First-principles data

According to transition-state theory on optB88-vdW//r2SCAN+rVV10, the reaction SiH2(NEt2)2 → C8H21N2Si* + H* (by C-H scission; SiH2(NEt2)2 = bis(diethylamino)silane) on bare Mo(110) (1.12 nm² cell, gas at 10 Pa) (remark: r2SCAN+rVV10 missed its lab check on sticking probabilities; crowded by its periodic images; with estimated vibrations) has a log10 of the surface reaction rate constant relative to the adsorbed state, k in s⁻¹, T = 250 °C of 6.7.
According to ωB97M-V//r2SCAN+rVV10 with a CCSD(T) cluster correction, the etch step (*O)3Si(CH3) + HF(g) → (*O)3SiF + CH4(g) (HF replacing CH3) on amorphous SiO2 with 4.1 Si-CH3 per nm² (at a site where one Si atom starts bonded to O at 1.62, O at 1.64, O at 1.67, C at 1.85 Å, 1.45 nm² cell) (remark: not checked against measurements; may include the release of crowding strain; one patch of a glass that a learned potential made; one site of one small amorphous model) has an overall reaction energy, separated reactants to separated products of -1.68 eV, a reaction energy from the separated reactants to the adsorbed products, before desorption of -1.89 eV and an E_des of the gaseous product of 0.20 eV.